Calculated properties

orthorhombic CaZnSb2 (calcium zinc antimonide) (space group Pnma)
functional: r2SCAN+rVV10
magnitude of the Zn quadrupole coupling constant: 3.82 MHz
highest zero-field quadrupole resonance frequency of the Zn nuclei: 1.14 MHz

monoclinic K4CuAgSb2 (potassium copper silver antimonide) (space group C2/m)
functional: r2SCAN+rVV10
magnitude of the Cu quadrupole coupling constant: 41.1 MHz
highest zero-field quadrupole resonance frequency of the Cu nuclei: 20.5 MHz
Ag-site Vzz: -19.2 ×10²¹ V/m²
η of the EFG at Ag: 0.10
Sb-site Vzz: 7.97 ×10²¹ V/m²
η of the EFG at Sb: 0.39

BiNiAtO6 (space group P-31c)
functional: r2SCAN+U
magnitude of the O quadrupole coupling constant: 8.47 MHz
highest zero-field quadrupole resonance frequency of the O nuclei: 2.38 MHz

hexagonal intermetallic Pd3Au3InAl2 (space group P-62m)
functional: r²SCAN
magnitude of the In quadrupole coupling constant: 207 MHz
highest zero-field quadrupole resonance frequency of the In nuclei: 34.6 MHz
Al-site Vzz: 2.48 ×10²¹ V/m²
η of the EFG at Al: 0.00
magnitude of the Al quadrupole coupling constant: 8.78 MHz
highest zero-field quadrupole resonance frequency of the Al nuclei: 2.63 MHz